{"compound": "amorphous InGaZnO4", "system": "Ga atom (bonded to 4 O; 2.91 Å from the defect) at interstitial H (charge -1; as H on metal; nearest metals Zn at 1.7 Å, In at 1.8 Å, Zn at 2.8 Å, In at 2.8 Å and Ga at 2.9 Å)", "method": "HSE06 on r2SCAN geometries", "remark": "such values missed their lab check; a learned potential made the glass; usually not the lowest form at this charge", "⁷¹Ga quadrupole coupling C_Q (eQV_zz/h) [MHz]": 13.0}